Q: What does r²SCAN give for Hf$_2$CSi (Imm2)?
A: The volume is 15 A^3/atom.

Q: What does PET-MAD-S 1.6 (machine-learned potential) give for Pt$_2$PdS$_3$ (Cmc2$_1$)?
A: The volume is 18 A^3/atom.